Computed values

According to r2SCAN, the Ru-Cl complex formed by replacing two Cu atoms with one Ru and one Cl in cubic Cu (Fm3̄m) (separated by 2.38 Å, their lattice sites by 2.53 Å, 4 host atoms adjacent to both, 108-site supercell) has a shortest Cl-Cu interatomic distance of 2.56 Å and an offset Δr(Cl) from the lattice site of 0.13 Å.